At the HSE06 level, a Si_Au[0] center in V4AuSiC2 (P-6m2) (32-atom cell) shows a mean density of states in a window of roughly ±0.4 eV centred on E_F of 0.507 states/eV per atom. At the PBEsol level, MoCoGa (I4mm) shows a mean density of states in a window of roughly ±0.2 eV centred on E_F of 0.650 states/eV per atom, an average electron speed at the Fermi level of 2.772 10⁵ m/s, a DOS spin polarization near E_F of 26.28 %, a Hill-averaged shear modulus G_H of 94.55 GPa, an aggregate Young's modulus Y (VRH) of 248.2 GPa and an elastic tensor component C11 of 344.3 GPa. According to r²SCAN+D4, a (11-20)-oriented surface of BaSrTe2 (R3m) (9.4 Å film) has a CBM depth below vacuum of 2.17 eV. At the PBEsol level, a H_i[0] center in HfZrTi2N4 (R-3m) (32-atom cell, from the pure elements) shows a defect formation enthalpy ΔH_f of 1.68 eV. At the r²SCAN+D3(BJ) level, a (110)-oriented surface of TaPt (P4/nmm) (9.4 Å film) shows a vacuum work function of 4.73 eV. According to r²SCAN, a Ga_Mg[0] center in Mg3Ru2Ga3 (P-62m) (24-atom cell) has a mean outward relaxation of the nearest neighbours around the defect of -0.020 Å and a maximum displacement of a host atom from its unrelaxed position of 0.110 Å. According to r²SCAN+SOC, La5P4Sb (C2/m) has a mean density of states in a window of roughly ±0.2 eV centred on E_F of 0.073 states/eV per atom. At the EV93 level, a Cu_Ti center in baddeleyite-type titania (1 in 8) shows a computed largest energy gap near the Fermi level of 1.822 eV and a computed energy of the lowest unoccupied state relative to the highest occupied state of 0.311 eV. In experiments on undoped TiO2 (phase not stated), the band gap is 3.1 eV (298 K). At the HSE06+D3(BJ) level, an In_Si center in SiBiSe3 (R-3) (1 in 6) (remark: doubtful) shows a M_tot per cell of 0.500 Bohr magnetons and a maximum site-projected spin moment of 0.051 Bohr magnetons. At the LDA level, a (11-20)-oriented surface of zirconium carbosulfide MAX phase (8.5 Å film) shows a vacuum work function of 3.31 eV. At the r²SCAN level, Sr4AlGaTe8 (Pm) shows a mean atomic volume of 34.2 Å^3/atom. At the r²SCAN level, a sheet of Ge2S3Se shows an IP of 6.13 eV. At the HSE06 level, ZrPt5Zn4 (P4/mmm) (remark: doubtful: it includes the strain energy of another functional's geometry) shows a heat of formation of -0.79 eV per atom. According to PBEsol, a neutral Sr vacancy (site 2 of 3) in Sr3Mn2FeO9 (P3m1) (45-atom cell, from the pure elements) has a defect formation enthalpy ΔH_f of 7.73 eV. According to HSEsol, a sheet of AlAsSiS (P3m1) (1 layer) has an average electron effective mass of 0.62 m₀. According to PBEsol, NiAgCu2Al6 (Cm) has a heat of formation of -0.25 eV per atom. At the PBEsol level, a (10-10)-oriented surface of Sc3Rh4Zn (R-3m) (5.1 Å film) shows a computed electronic band gap of 0.00 eV. At the PBEsol level, a B_N center in Ba3FeN3 (P6_3/m) (1 in 12) shows an energy of substitution of 2.55 eV. At the HSE06 level, a (001)-oriented surface of BaPtGa (P2_13) (10.2 Å film) (remark: doubtful: it includes the strain energy of another functional's geometry) shows a surface energy γ of 0.75 J m⁻². According to BLYP, a (110)-oriented surface of Mg2Y3Ag (P4/mmm) (10.4 Å film) has a mean density of states in a window of roughly ±0.2 eV centred on E_F of 1.194 states/eV per atom. At the r²SCAN+D3(BJ) level, a sheet of In3Ga3S2Te4 (Cm) (3 layers) shows an energy of cleavage of 0.26 J m⁻². According to mBEEF, a neutral Li interstitial in GeSi4C5 (C2) (40-atom cell) has a computed largest energy gap near the Fermi level of 0.853 eV and a computed energy of the lowest unoccupied state relative to the highest occupied state of 0.000 eV. At the HSEsol level, a (010)-oriented surface of Y3Sc2InN6 (Cmmm) (7.1 Å film) (remark: doubtful: it includes the strain energy of another functional's geometry) shows a surface energy γ of 1.23 J m⁻². At the MACE-MPA-0+D3(BJ) (machine-learned potential) level, a sheet of UB2O6 (C2) (3 layers) shows an energy of cleavage of 0.40 J m⁻².